Computed values

Task: estimate the r2SCAN+rVV10 result for a shorted capacitor of polar (Pca21) Hf0.5Zr0.5O2 (001) between Ta-ended TaN(111) electrodes (8 cation planes thick, ordered alloy, rock-salt TaN strained to fit the film, abrupt single-domain model, polarization counted from cubic fluorite, with 1 O added for each outermost cation at its top interface, polarized toward the top interface) (remark: not checked against measurements; an electrode reconstructed; an electrode reconstructed in the reference capacitor; includes any change in the interface's reconstruction).
Answer: energy change from the stoichiometric interface (relative to O2 at 0 K, uncorrected) -4.86 eV per O added

Task: estimate the r2SCAN+rVV10 result for the short-circuited Ir/o-Hf<sub>0.5</sub>Zr<sub>0.5</sub>O<sub>2</sub>/Ir heterostructure (polar Pca2_1 phase, all layers (111)-oriented) (6 cation planes thick, ordered alloy, fcc Ir strained to fit the film, abrupt single-domain model, polarization counted from cubic fluorite, with 1 O added for each outermost cation at its top interface, polarized away from the top interface) (remark: not checked against measurements; includes any change in the interface's reconstruction).
Answer: energy change from the stoichiometric interface (relative to O2 at 0 K, uncorrected) -1.04 eV per O added